First-principles data

- monoclinic Mn2CoO5 (P21, no. 4): r²SCAN+U maximum magnetic moment on an individual atom 3.37 μB, saturation magnetisation μ_0M_s 0.86 T, FM stabilisation energy against the most favourable competing order -24 meV per magnetic atom
- Lu2MoO5 (C2/m): DFT (r2SCAN) (remark: the magnetic order is undecided) maximum magnetic moment on an individual atom 0.14 μB, saturation magnetisation μ_0M_s 0.04 T, unsigned degree of spin polarisation at EF 42 %, FM stabilisation energy against the most favourable competing order 2 meV per magnetic atom